Within GGA-PBEsol, a (001)-oriented surface of scheelite-type CaMoO₄ (8.5 Å thick film) is found to have an IP of 7.43 eV.

Within r²SCAN, a (100)-oriented surface of Cs₂PdH₄ (P4₂/mnm) (15.3 Å thick film) is found to have an IP of 4.22 eV.

The (100) surface of Ba2MgF6 (I4/mmm) (6.0 Å film) was studied in r²SCAN, where its IP equals 7.94 eV.

The (110) surface of Zn2CdS3 (Cmc21) (17.5 Å film) was studied in HSE06@PBE, where its IP equals 6.76 eV.

Within GGA-PBEsol, a (11-20)-oriented surface of KBiSSe (R3m) (8.3 Å thick film) is found to have an IP of 4.53 eV.

A sheet of NbSe2Cl2 (P-1) (2 layers) was studied in rVV10, where its IP equals 5.32 eV.

A (010)-oriented surface of σ-Ni₂P₂O₇ (P2₁/c) (14.7 Å thick film) was studied in r²SCAN (remark: not the ground state), where its IP equals 7.06 eV.

A (001)-oriented surface of ZnO (Pnma) (5.2 Å thick film) was studied in GGA-PBEsol, where its IP equals 5.38 eV. When ZnO (P63mc) is measured, the ionisation energy is 7.82 eV (photothreshold).

Within r²SCAN, Hf replacing Zr in a sheet of ZrSe₂I₂ (16.7% Hf doping) is found to have an IP of 6.06 eV.

Within HSE, a (100)-oriented surface of Ba₂HgSbBi (Cmc2₁) (4.9 Å thick film) is found to have an IP of 2.93 eV.

Within GGA-PBEsol, the (11-20) surface of CaZnGe (P63/mmc) (4.2 Å film) is found to have an IP of 2.85 eV.

A (11-20)-oriented surface of NaNdSe₂ (R-3m) (4.2 Å thick film) was studied in PBEsol+SOC, where its IP equals 4.48 eV.

A (10-11)-oriented surface of SrMg₂As₂ (P-3m1) (13.5 Å thick film) was studied in BEEF-vdW, where its IP equals 4.05 eV.

A (001)-oriented surface of Sr₂Sn (Pnma) (15.0 Å thick film) was studied in GGA-PBEsol, where its IP equals 2.54 eV.

A (100)-oriented surface of AgHg₂AlSe₄ (I-42m) (12.0 Å thick film) was studied in r²SCAN, where its IP equals 6.20 eV.

Within GGA-PBEsol, a (100)-oriented surface of Cs₂Rb₂OAt₂ (I4/mmm) (11.3 Å thick film) is found to have an IP of 2.95 eV.

A (11-20) thin film of ordered Mg₀.₅Hg₀.₅I (≈8-Å-thick layer with the outermost I substituted by Cl, indices in the ordered crystal's lattice basis) was studied in rMS-RPBEl, where its IP equals 5.11 eV.

Within GGA-PBEsol, a (010)-oriented surface of ordered Rb₀.₄Na₀.₆Br (C2/m) (6.7 Å thick film) is found to have an IP of 5.34 eV.

The (10-11) surface of Ba2SH2 (P-3m1) (10.2 Å film) was studied in GGA-PBEsol, where its IP equals 2.83 eV.

Within r2SCAN+D3(BJ), a 2D slab of As₅P (Aem2) (2 monolayers) (remark: doubtful) is found to have an IP of 4.35 eV.

A sheet of Re2SSeTe2 (P-1) (3 layers) was studied in rVV10, where its IP equals 5.01 eV.

Within HISS, a (010)-oriented surface of NaLiZnSe₂ (C2/m) (8.1 Å thick film) is found to have an IP of 5.71 eV.

The (100) surface of LiAgMoO4 (I-4) (12.6 Å film) was studied in HSEsol, where its IP equals 8.12 eV.

Within GGA-PBEsol, a (10-10)-oriented surface of Ca₂CdO₃ (P-3m1) (8.8 Å thick film) is found to have an IP of 3.51 eV.

A (010)-oriented surface of InAl₂NAs₂ (Cm) (5.6 Å thick film) was studied in GGA-PBEsol, where its IP equals 5.08 eV.

Zn replacing Ga (next to 1 In, 1 S and 2 Se) in a sheet of InGa₃Se₃S (substitution level 1/12) was studied in r2SCAN+rVV10 (remark: doubtful), where its IP equals 5.91 eV.

Within r²SCAN, a (001)-oriented surface of CaSnF₆ (Fm-3m) (12.7 Å thick film) is found to have an IP of 9.64 eV.

The (110) surface of RaPo (Fm-3m) (12.9 Å film) was studied in r²SCAN, where its IP equals 3.81 eV.

A neutral S-on-P antisite in a sheet of CaPS₃ (40-site supercell) was studied in GGA-PBEsol (remark: doubtful), where its IP equals 5.23 eV.

A 2D slab of NiO₂ (P6₃mc) (2 monolayers) was studied in HSE06+D3, where its IP equals 9.71 eV.

Within HISS, the (100) surface of K2LiScCl6 (I4/m) (3.4 Å film) is found to have an IP of 7.91 eV.

A sheet of MnRhCl6 (C2) (2 layers) was studied in MS-PBEl, where its IP equals 6.53 eV.